At the r2SCAN level, antiperovskite Ti<sub>3</sub>InN shows an unscreened intraband plasma energy of 0.96 eV, a solar-weighted absorptance of an optically thick sample of 48 %, a visible light transmittance of a 10 nm film of 19 % and an absorptive part ε<sub>2</sub> of the interband dielectric function averaged from 800 to 2500 nm of 32.